| formula | functional | remark | result |
|---|---|---|---|
| amorphous Ga30Ge20Se50 | r2SCAN with HSE06's shift | a learned potential made the glass | real part of the refractive index at 1550 nm 3.148 |
| amorphous Si40N35H25 at 2.564 g/cm³ | r2SCAN+rVV10 | a learned potential made the glass | modulus of elasticity 161 GPa; average nearest-neighbor bond length 1.814 angstrom; formation energy per atom (E_form) -0.619 eV/atom; P 3.1 GPa |
| amorphous ZnO-In2O3 (molar ratio 82.4:17.6) | r2SCAN with HSE06's shift | a learned potential made the glass | real part of the refractive index at 633 nm 2.150 |
| amorphous HfO2–La2O3 (88.9 mol% HfO2, 11.1 mol% La2O3) | r2SCAN+rVV10 | a learned potential made the glass | material density 8.653 g/cm³; modulus of elasticity 136 GPa; avg. CN of cations 6.55; average nearest-neighbor bond length 2.200 angstrom; formation energy per atom (E_form) -3.75 eV/atom |
| amorphous Ga30Ge26Zn24W20 oxide | r²SCAN | a learned potential made the glass | low-frequency dielectric constant 9.86 |
| amorphous SiO2–K2O–Na2O (68.4 mol% SiO2, 19.7 mol% K2O, 11.8 mol% Na2O) | r2SCAN+rVV10 | a learned potential made the glass | material density 2.347 g/cm³; modulus of elasticity 39.1 GPa; avg. CN of cations 4.91; average nearest-neighbor bond length 2.243 angstrom; formation energy per atom (E_form) -2.71 eV/atom |
| amorphous TiO2–ZrO2 (50 mol% TiO2, 50 mol% ZrO2) | r2SCAN+rVV10 | a learned potential made the glass | material density 4.792 g/cm³; modulus of elasticity 132 GPa; avg. CN of cations 6.14; average nearest-neighbor bond length 2.046 angstrom; formation energy per atom (E_form) -3.48 eV/atom |
| amorphous Se50S30As20 | r2SCAN+rVV10 | a learned potential made the glass | material density 3.690 g/cm³; modulus of elasticity 12.5 GPa; mean number of nearest neighbours 2.20; average nearest-neighbor bond length 2.317 angstrom; formation energy per atom (E_form) 0.0334 eV/atom |
| amorphous Ti88Bi12 oxide | r2SCAN with HSE06's shift | a learned potential made the glass | calculated band gap energy by the Tauc method 3.86 eV; real part of the refractive index at 633 nm 2.440 |
| amorphous Ta2O5–TiO2–Bi2O3 (37.9 mol% Ta2O5, 48.5 mol% TiO2, 13.6 mol% Bi2O3) | r2SCAN with HSE06's shift | a learned potential made the glass | calculated band gap energy by the Tauc method 4.07 eV; real part of the refractive index at 633 nm 2.261 |
| amorphous Si0.91Al0.09O1.08N0.58 | r2SCAN+rVV10 | a learned potential made the glass | material density 2.690 g/cm³; modulus of elasticity 141 GPa; avg. CN of cations 4.00; average nearest-neighbor bond length 1.687 angstrom; formation energy per atom (E_form) -2.22 eV/atom |
| amorphous Ge17Ag5Se50S28 | r²SCAN | a learned potential made the glass | low-frequency dielectric constant 10.0 |